Calculated properties

tetragonal Ga4Pd3IrLa2 (space group P-4m2), neutral native Pd interstitial (Pd_i), 30-atom cell by HSE06 -> density of states within about 0.4 eV of the Fermi level 0.467 states/eV per atom